F13 Ga1 Sb4 (I-4, tetragonal) by DFT-r2SCAN => energy above hull 99 meV/atom, cohesive energy 3.74 eV/atom, density 4.61 g/cm³, formation energy with spin-orbit coupling -2.374 eV/atom
Cu3 Fe1 S8 (R-3, rhombohedral) by DFT-r2SCAN => field gradient Vzz (Cu) -1.11 ×10²¹ V/m², field gradient's asymmetry (Cu) 0.87, quadrupole coupling size (Cu) 5.88 MHz, highest NQR line (Cu) 3.29 MHz, field gradient Vzz (Fe) 0.82 ×10²¹ V/m², field gradient's asymmetry (Fe) 0.00
Ca8 Cu1 Ir2 (Cm, monoclinic) by DFT-r2SCAN => elastic constant (C46) 0.6 GPa
SrZnSn(PO4)2 (P-1) by r2SCAN shifted to the HSE06 gap => refractive index at 589 nm (at 33° from b) 1.77, refractive index at 589 nm (at 35° from c) 1.79, refractive index at 589 nm (at 32° from a) 1.83